{"formula": "La2Y2Ge2O", "sg": "I4/mmm, #139", "case": "on the lattice of La2Y2Sn2O", "xc": "HSE06", "computed VBM–CBM gap [eV]": 0.0}
{"formula": "Ag2In3", "sg": "P-3m1, #164", "xc": "rev-vdW-DF2", "computed VBM–CBM gap [eV]": 0.0}
{"formula": "Ca2AuMg", "sg": "P4/mmm, #123", "case": "on the lattice of Ca2AuAg", "xc": "HSE06", "computed VBM–CBM gap [eV]": 0.0}
{"formula": "Zr2VB4", "sg": "Immm", "case": "-1.2% biaxial strain in the (001) plane", "xc": "HSE06", "computed VBM–CBM gap [eV]": 0.0}
{"formula": "Zn7S3Te4", "sg": "Imm2, #44", "xc": "PBEsol", "computed VBM–CBM gap [eV]": 0.6}
{"formula": "ScInOSe2", "sg": "P4/nmm", "xc": "HSE06", "computed VBM–CBM gap [eV]": 0.0}
{"formula": "Sr2Ru2NiIrAs4", "sg": "C222", "xc": "HISS", "computed VBM–CBM gap [eV]": 0.0}
{"formula": "TaNb2Mo5", "sg": "I4/mmm, #139", "case": "-1% biaxial strain in the (001) plane", "xc": "HSE06", "computed VBM–CBM gap [eV]": 0.0}